PBEsol predicts that TiVO4 (P21/m) (-3% uniaxial strain along [010]) has a longest O–neighbour distance in the first coordination sphere of 2.007 Å and a ⟨ε⊥⟩ of 0.553 %.